Simulation summary

crystal & symmetry & case & functional & remark & result \\
\hline
Ta2Pt & I4/mmm & - & PET-OMAD-S (machine-learned potential) & without LO-TO splitting & highest zone-center phonon frequency 181 cm-1 \\
NbVO4 (001) & I4_1/a & 5.1 Å thick & HISS & - & net magnetic moment 0.3 μB/atom \\
Sn2Sr6O & P2_1/c & neutral point defect Va_Sr (site 2 of 3), supercell size: 36 atoms & PBEsol+D3 & doubtful: the run may have ended in a false, metastable or unconverged electronic or spin state & net spin moment of the cell 0.001 μB; largest spin moment on one atom 0.000 μB \\
GaAlN2 & - & (010) film, about 8 Å thick, with In for the outermost Ga & GGA-PBEsol & - & ionization energy 3.8 eV \\
TiTaW4 & Cmmm & (100) surface, 4.5 Å film & GGA-PBEsol & - & work function 4.7 eV \\
zircon (ZrSiO4) & - & point defect Na_Si, 1 in every 6 substituted & r²SCAN & - & substitution energy 12.1 eV \\
MoPAs (010) & Cmc2_1 & 11.5 Å thick & r²SCAN & - & calculated band gap 0.0 eV \\
Zr6C5O & C2/m & - & LDA & - & density of states within about 0.4 eV of the Fermi level 0.228 states/eV per atom \\